First-principles data

* HCOOH* dissociation to CHOH* + O* on C2H5/Ru(10-15) with 5.9 C2H5 species/nm², periodic surface cell of 1.35 square nanometres: RPBE//rev-vdW-DF2 (remark: the layer has a lower arrangement that the search missed; the layer rearranges into a higher form than its reference, and a lower one may exist; the search may have missed a lower arrangement of the layer) transition-state level on the energy profile, with the gas-phase reactant as zero 2.08 eV, ETS(covered) − ETS(clean), both relative to the gas phase 1.74 eV